formula & system & functional & remark & result \\
\hline
perovskite BaZrO3 with 2 Ta for Zr and 1 Ba vacancy in 8 formula units & lowest arrangement found, stress-free, space group R-3m & PBEsol & not checked against measurements & lowest zone-center optical phonon frequency of the 39-atom cell without LO-TO splitting 58 cm^-1; Gamma-point frequency of the top optical branch (39-atom cell, nonanalytic term omitted) 824 cm^-1 \\
perovskite cell of 8 SrZrO$_3$ units with co-substitution of 1 Sr by La and 1 O by N & unstressed, most stable arrangement identified, Pm space group & PBEsol & not checked against measurements & lowest zone-center optical phonon frequency of the 40-atom cell without LO-TO splitting 62 cm^-1; Gamma-point frequency of the top optical branch (40-atom cell, nonanalytic term omitted) 794 cm^-1 \\